Relaxed structures from a DFT study of these cases:
- bulk polar (Pca21) Hf0.5Zr0.5O2; ordered alloy, stress-free
- bulk fcc Ir; stress-free
- a shorted capacitor of polar (Pca21) Hf0.5Zr0.5O2 (111) between Ir(111) electrodes; 6 cation planes thick, ordered alloy, fcc Ir strained to fit the film, abrupt single-domain model

They can include metastable forms, forms that only their symmetry keeps from distorting, and reference structures, such as a clean host or a free molecule. Many lattices were held, and may come from another functional. Learned potentials proposed many of the starting structures, and made any amorphous part.

A periodic stack of film and electrode (12 Hf, 35 Ir, 47 O and 12 Zr atoms), relaxed in r2SCAN+rVV10 with its third lattice vector free:
106
Lattice="-3.4862 6.227 0 -7.2698 0 0 -3.8734 -1.5549 29.0651" pbc="T T T"
Hf -8.909 3.289 0.127
O -5.365 5.579 0.406
O -8.951 5.309 0.642
O -2.866 1.823 0.759
O -7.098 3.15 1.143
O -7.229 0.427 1.82
O -4.653 3.537 1.78
O -3.813 0.139 2.269
O -9.185 3.477 2.467
Hf -5.364 5.409 2.511
Hf -3.548 2.16 2.759
Zr -9.185 5.554 2.784
Zr -7.371 2.334 2.956
O -1.758 1.09 3.504
O -6.67 4.209 3.579
O -5.533 1.462 3.714
O -3.743 4.991 3.688
O -3.275 2.602 4.896
O -8.879 5.305 4.96
O -7.577 2.498 5.197
O -5.51 5.52 5.394
Zr -3.752 4.478 5.642
Hf -7.173 4.459 5.655
Hf -5.607 1.286 5.828
Zr -1.906 1.256 5.751
O -7.254 0.218 6.314
O -5.401 3.264 6.428
O -3.819 0.613 6.547
O -7.935 4.437 7.532
O -8.722 1.704 7.738
O -10.67 4.306 7.811
O -5.802 1.282 8.039
O -5.622 5.402 8.422
Hf -7.474 0.085 8.531
Zr -3.982 0.086 8.647
Zr -5.351 3.32 8.683
Hf -9.098 3.359 8.874
O -3.637 2.12 9.209
O -9.169 5.457 9.562
O -7.146 3.064 9.653
O -8.075 0.537 10.393
O -4.712 3.902 10.603
O -3.486 0.085 10.774
O -9.285 3.34 10.981
O -5.636 1.28 11.428
Hf -3.706 2.144 11.431
Zr -7.467 2.189 11.595
Zr -8.81 5.385 11.699
Hf -5.304 5.456 11.815
O -7.038 4.211 12.223
O -9.243 1.322 12.517
O -10.627 5.354 12.598
O -4.392 2.832 13.173
O -4.582 -0.184 13.576
O -7.061 2.188 13.723
O -1.979 -0.741 13.983
O -9.079 3.551 14.181
Hf -7.2 4.283 14.441
Zr -8.782 1.281 14.634
Hf -5.336 1.38 14.576
Zr -10.942 4.264 14.574
O -6.914 0.122 15.147
O -10.696 1.742 15.249
O -5.509 3.372 15.314
Ir -6.329 0.538 17.197
Ir -7.754 5 17.237
Ir -8.908 -0.311 17.347
Ir -10.898 1.469 17.291
Ir -8.325 2.376 17.292
Ir -5.698 3.274 17.336
Ir -10.341 4.145 17.364
Ir -4.744 0.29 19.429
Ir -7.359 -0.603 19.533
Ir -9.388 1.184 19.502
Ir -6.767 2.046 19.455
Ir -11.435 2.942 19.49
Ir -8.794 3.861 19.529
Ir -6.208 4.724 19.492
Ir -5.803 -0.882 21.716
Ir -10.464 -0.002 21.706
Ir -7.83 0.9 21.71
Ir -5.22 1.778 21.704
Ir -9.869 2.662 21.718
Ir -7.249 3.559 21.704
Ir -11.902 4.445 21.706
Ir -4.247 -1.166 23.923
Ir -8.899 -0.286 23.882
Ir -10.956 1.487 23.941
Ir -8.31 2.391 23.9
Ir -10.377 4.161 23.923
Ir -6.284 0.615 23.974
Ir -12.979 3.258 23.954
Ir -7.372 -0.578 26.144
Ir -4.726 0.288 26.123
Ir -9.345 1.204 26.054
Ir -11.388 2.981 26.102
Ir -8.809 3.885 26.071
Ir -13.434 4.774 26.109
Ir -6.811 2.113 26.211
O -11.157 2.838 28.125
O -11.897 0.199 28.172
O -7.299 2.53 28.334
Hf -11.027 -1.536 28.78
Zr -9.374 1.879 28.832
Zr -7.689 -1.343 28.862
O -9.335 -0.143 28.991

A periodic stack of film and electrode (12 Hf, 35 Ir, 47 O and 12 Zr atoms), relaxed in r2SCAN+rVV10 with its third lattice vector free:
106
Lattice="-3.4862 6.227 0 -7.2698 0 0 -3.0801 -1.3878 29.3253" pbc="T T T"
Hf -9.027 3.314 0.099
O -3.572 2.057 0.581
O -8.999 5.488 0.681
O -7.104 3.196 1.11
O -7.73 0.463 1.765
O -9.278 3.339 2.208
O -4.817 3.746 2.16
O -3.374 0.112 2.319
Zr -8.784 5.423 2.677
Hf -3.584 2.114 2.757
Zr -7.285 2.31 2.891
O -5.519 1.233 3.038
Hf -5.108 5.546 3.014
O -1.679 1.386 3.836
O -7.345 4.37 3.789
O -10.387 5.181 3.948
O -4.037 2.554 4.752
O -6.817 2.255 5.126
O -5.338 5.381 5.162
O -8.952 3.373 5.821
Hf -6.95 4.17 5.816
Zr -3.462 4.299 5.813
Zr -8.671 1.239 5.919
Hf -5.195 1.473 6.149
O -6.82 0.092 6.41
O -3.314 0.8 6.655
O -5.235 3.409 6.808
O -7.62 4.695 7.633
O -8.103 1.779 7.87
O -10.334 4.316 8.026
O -5.34 1.321 8.215
O -5.192 5.494 8.583
Hf -7.036 0.098 8.718
Zr -3.535 0.135 8.843
Hf -8.673 3.423 9.002
Zr -4.886 3.388 8.977
O -3.142 2.159 9.372
O -8.749 5.498 9.733
O -6.727 3.22 9.788
O -7.636 0.621 10.547
O -4.232 3.988 10.803
O -3.045 0.131 10.941
O -8.837 3.392 11.126
O -5.186 1.375 11.511
Hf -3.236 2.194 11.631
Zr -7.021 2.264 11.774
Zr -8.369 5.441 11.877
Hf -4.864 5.537 12.022
O -6.581 4.272 12.386
O -8.793 1.385 12.685
O -10.178 5.452 12.756
O -3.947 2.903 13.332
O -4.115 -0.081 13.707
O -6.605 2.241 13.88
O -5.013 5.555 14.159
O -8.622 3.643 14.29
Hf -6.758 4.365 14.637
Zr -8.315 1.352 14.832
Hf -4.88 1.451 14.766
Zr -10.484 4.328 14.76
O -6.446 0.176 15.303
O -10.234 1.846 15.398
O -5.063 3.442 15.469
Ir -5.872 0.625 17.357
Ir -3.173 1.564 17.447
Ir -7.867 2.468 17.435
Ir -7.298 5.096 17.378
Ir -8.454 -0.215 17.499
Ir -5.239 3.365 17.496
Ir -9.885 4.236 17.518
Ir -4.287 0.38 19.584
Ir -6.313 2.137 19.612
Ir -10.98 3.035 19.644
Ir -5.755 4.817 19.648
Ir -6.906 -0.512 19.689
Ir -8.928 1.277 19.659
Ir -8.338 3.951 19.682
Ir -5.349 -0.783 21.874
Ir -10.012 0.091 21.861
Ir -7.376 0.996 21.873
Ir -4.759 1.877 21.854
Ir -9.413 2.755 21.873
Ir -6.806 3.649 21.866
Ir -11.448 4.542 21.867
Ir -8.448 -0.188 24.031
Ir -3.804 -1.07 24.079
Ir -5.821 0.718 24.11
Ir -10.499 1.579 24.104
Ir -7.86 2.474 24.081
Ir -5.247 3.361 24.083
Ir -9.919 4.249 24.076
Ir -8.891 1.292 26.238
Ir -8.35 3.964 26.238
Ir -12.991 4.874 26.228
Ir -6.904 -0.479 26.271
Ir -4.283 0.382 26.304
Ir -6.348 2.216 26.323
Ir -10.95 3.067 26.252
O -10.739 2.961 28.265
O -4.342 0.272 28.421
O -6.504 2.825 28.575
Zr -6.97 -1.21 28.831
O -8.901 0.06 28.866
Hf -3.186 -1.324 28.994
Zr -8.39 1.956 29.308
O -8.631 4.097 29.286
